Q: What does HSE06 ΔSCF on r2SCAN+rVV10 geometries give for an N atom (in C4H12N2Si; bonded to 2 C and Si; N-C 1.38 to 1.46 Å, N-Si 1.74 Å) of the adsorbed product of the step O-SiH(NMe2)2* + H → O-SiH(NMe2)(NMeCH2)* + H2 (earlier: SiH(NMe2)3 binds at O-H and loses NMe2 as HNMe2) on SiO2(101) (α-cristobalite, single SiOH: 4.9 nm⁻²) (surface concentration Γ = 0.61 nm⁻²) (remark: not checked against measurements; the product may have lower forms)?
A: The EB(N 1s) − EB(N 1s, N bonded to 2 C and Si in gas-phase SiH(NMe2)3) is 1.02 eV.

Q: What does r2SCAN ΔSCF on r2SCAN+rVV10 geometries give for an N atom (bonded to 2 H and N, and to Ru of the surface) of intact adsorbed N2H4 on 0.25 ML O(hcp)/Ru(0001)-(2×2) (surface concentration Γ = 0.99 nm⁻²) (remark: not checked against measurements)?
A: The N 1s core-level shift relative to N bonded to 2 H and one N in gas-phase N2H4 after adding the work function of the adsorbate-free surface is -0.34 eV, the initial-state contribution to the N 1s core-level shift relative to N bonded to 2 H and N in gas-phase N2H4 (work function of the adsorbate-free surface added) is 3.05 eV and the final-state contribution ΔE_final to the N 1s BE shift from N bonded to 2 H and N in gaseous N2H4 (vacuum-referenced by adding the adsorbate-free surface's work function) is -3.39 eV.

Q: What does HSE06 ΔSCF on r2SCAN geometries give for Ge incorporated on the N sublattice (Ge_{N}) in β-Si3N4 (charge -1, on the N site with 3 Si at 1.73 to 1.74 Å, atom: N with 3 Si at 1.69 to 1.77 Å, 2.8 Å from the defect) (remark: such values missed their lab check)?
A: The ΔEB(N 1s) relative to the same site in the perfect lattice is -1.09 eV and the ΔEB(N 1s) relative to the perfect-crystal N site average is -0.99 eV.

Task: estimate the PBEsol ΔSCF on r2SCAN+rVV10 geometries result for an N atom (bonded to N) of intact adsorbed N2 on clean Rh(111) surface (surface concentration Γ = 1.01 nm⁻²) (remark: not checked against measurements).
Answer: change in N 1s binding energy from that of N bonded to N in N2 vapour, after adding the surface's pre-adsorption work function -5.69 eV